{"formula": "the aqueous cleavage of the Si-N bond of Si(NHSiH3)2F-NHSiH3 (a cluster model of silicon nitride) by water (helped by H3PO4)", "case": "3 further explicit waters, etchant at 1 mol/L, associative path", "xc": "r²SCAN-D4/SMD//B3LYP-D4", "remark": "this method missed its lab check", "Gibbs energy of the seventh transition state relative to the separated reactants (H transfer, 25 °C) [kJ/mol]": 3.5, "Gibbs energy of the seventh intermediate relative to the separated reactants (adduct, 25 °C) [kJ/mol]": 6.1, "Gibbs energy of the eighth transition state relative to the separated reactants (Si-N breaks, 25 °C) [kJ/mol]": 19.2, "Gibbs energy of the product complex relative to the separated reactants (25 °C) [kJ/mol]": -33.5}
{"formula": "Si–N bond cleavage in Si(CH₃)(NH₂)₂-NHSiH₃ (a cluster model of SiCN) by HF in aqueous solution", "case": "3 extra explicit H2O, [etchant] = 1 M, associative pathway", "xc": "LC-ωPBE-D3(BJ)/SMD//B3LYP-D4", "remark": "this method missed its lab check", "Gibbs energy of the seventh transition state relative to the separated reactants (Si-N breaks, 25 °C) [kJ/mol]": -0.3, "Gibbs energy of the product complex relative to the separated reactants (25 °C) [kJ/mol]": -63.9}
{"formula": "rupture of the Si–N bond of Si(NH₂)₂(OH)-NHSiH₃ (a molecular model of silicon nitride) by a water molecule aided by the H₂PO₄⁻ anion under aqueous conditions", "case": "3 extra explicit H2O, [etchant] = 1 M, associative pathway", "xc": "LC-ωPBE-D3(BJ)/SMD//B3LYP-D4", "remark": "this method missed its lab check", "Gibbs energy of the seventh transition state relative to the separated reactants (H transfer, 25 °C) [kJ/mol]": -10.7, "Gibbs energy of the seventh intermediate relative to the separated reactants (adduct, 25 °C) [kJ/mol]": -22.9, "Gibbs energy of the eighth transition state relative to the separated reactants (Si-N breaks, 25 °C) [kJ/mol]": -7.0, "Gibbs energy of the product complex relative to the separated reactants (25 °C) [kJ/mol]": -64.1}
{"formula": "breaking of the Si–O bond by an aqueous HF₂⁻ ion in a SiF₃-OSi(NH₂)₃ cluster representing silicon oxynitride", "case": "3 extra explicit H2O, [etchant] = 1 M, associative pathway", "xc": "ωB97M-V/SMD//B3LYP-D4", "remark": "this method missed its lab check", "Gibbs energy of the seventh transition state relative to the separated reactants (Si-O breaks, 25 °C) [kJ/mol]": -16.3, "Gibbs energy of the product complex relative to the separated reactants (25 °C) [kJ/mol]": -59.0}